crystal	space group	functional	softest optical mode frequency at q = 0 (negative if unstable) [cm-1]
C5H3At2N	Fmm2	BEEF-vdW	16.50